* Pd8NiPt3 in P1: DFT (r2SCAN) (remark: doubtful: the cell and its end members may not have kept one structure) energy of mixing from Pd2Ni and Pd2Pt in the C2/m structure 22.91 meV/atom